DFT results

GdV(BO3)2 (space group R-3) by r2SCAN meta-GGA → volume per atom 10.6 Å³/atom
HgCmF5 (space group P63/mmc) by r2SCAN meta-GGA → calculated minimum direct energy gap 2.32 eV
CuBiF6 (space group No. 163) by r2SCAN meta-GGA → formation energy per atom -2.10 eV per atom
GaLiRb2F6 (space group No. 225) by r2SCAN meta-GGA → modulus of elasticity in shear 21.7 GPa, Young's modulus (Y) 57 GPa
VTiCs2Br6 (space group No. 164) by r²SCAN+U+rVV10 → maximum magnetic moment on an individual atom 2.56 μB, saturation magnetic polarisation Js 0.00 T, energy advantage of parallel spin alignment over the best alternative arrangement -1 meV per magnetic atom
Fe3Mn2Li3O8 (space group No. 3) by r2SCAN meta-GGA (remark: the magnetic order is undecided) → maximum magnetic moment on an individual atom 3.98 μB, saturation magnetic polarisation Js 0.00 T
In4SnTeSe4 (space group R3m) by r²SCAN+rVV10 → volume per atom 30.9 Å³/atom
lithium hexafluoroplumbate(IV) (space group No. 162) by r2SCAN meta-GGA → mass per unit volume 5.50 g/cc, decomposition energy (negative if stable) -69 meV atom⁻¹, cohesive energy of the solid 3.89 eV per atom
Li7N2Cl (space group R3m) by r2SCAN meta-GGA → calculated minimum direct energy gap 2.14 eV
Tc2Al5 (space group C2/m) by r2SCAN meta-GGA → volume per atom 14.2 Å³/atom
Cr5Lu7O18 (space group No. 14) by r²SCAN+U → mass per unit volume 8.88 g/cc, decomposition energy (negative if stable) 27 meV atom⁻¹
PdCuCs2Cl5 (space group No. 123) by r²SCAN+rVV10 → formation energy per atom -1.46 eV per atom
Rh5Sc3B2 (space group No. 127) by r2SCAN meta-GGA → calculated band gap 0.00 eV
Sn3ZnCa5 (space group No. 193) by r2SCAN meta-GGA → formation energy per atom -0.62 eV per atom
MnTc2O4 (space group Fd-3m) by r²SCAN+U → net magnetic moment μ 0.14 μB/atom
europium(II) orthophosphate (space group No. 164) by r²SCAN+rVV10 → net magnetic moment μ 1.62 μB/atom